Computed values

MACE-MPA-0 (machine-learned potential) gives WSiGe (No. 153) an elastic stiffness coefficient c44 of 129.8 GPa, a ν_VRH of 0.275, a polycrystalline longitudinal sound velocity of 6.275 km/s, a transverse wave speed c_T in a polycrystalline solid of 3.497 km/s and a Debye temperature from elastic wave velocities of 478.9 K.